HSE06 hybrid DFT run on monoclinic hafnium(IV) oxide (P2_1/c), complex of a nitrogen-for-oxygen substitution and interstitial hydrogen (N(O)–H(i)) finished: metastable transition level ε(+/0) measured from the VBM = 1.15 eV, metastable transition level ε(+/0) measured down from the CBM = 4.53 eV, metastable transition level ε(-/2-) measured from the VBM = 3.39 eV, metastable transition level ε(-/2-) measured down from the CBM = 2.29 eV